Simulation summary

Formula  Symmetry  Case  Functional  Remark  Defect formation energy [eV]
cubic ZrRhNiIn  F-43m  neutral missing Zr atom (v_{Zr}), relative to the pure elements, supercell of 32 atoms  DFT-PBEsol  doubtful  3.46
cubic MgHfPtPd  F-43m  neutral Pt-on-Mg antisite (Pt_{Mg}), relative to the pure elements, supercell of 32 atoms  mBEEF  doubtful: it includes the strain energy of another functional's geometry  0.56
monoclinic Sn4AsTe2S  P2/m  neutral interstitial Sn (Sn_{i}), relative to the pure elements, supercell of 32 atoms  PET-OMAD-S (machine-learned potential)  -  1.56
monoclinic CoPt3Ni2  C2/m  neutral Pt-on-Ni antisite (Pt_{Ni}) (site 3 of 3), relative to the pure elements, supercell of 36 atoms  DFT-PBEsol  -  0.29
ZrTi2O6  C2  neutral Zr vacancy, 36-atom cell, from the pure elements  DFT-HSE06  doubtful: it includes the strain energy of another functional's geometry  16.42
orthorhombic In2Ga3AlAs6  Pmm2  neutral In-on-Ga antisite (In_{Ga}) (site 2 of 2), relative to the pure elements, supercell of 48 atoms  DFT-HSE06  -  0.26
copper aluminum ditelluride  -  neutral missing Al atom (v_{Al}) in a sheet, relative to the pure elements, supercell of 36 atoms  DFT-PBEsol  doubtful  1.76
monoclinic ordered Cd0.2Zn0.8Se0.4Te0.6  Cm  neutral missing Zn atom (v_{Zn}) (site 3 of 4), relative to the pure elements, supercell of 30 atoms  DFT (LDA)  doubtful: it includes the strain energy of another functional's geometry  2.45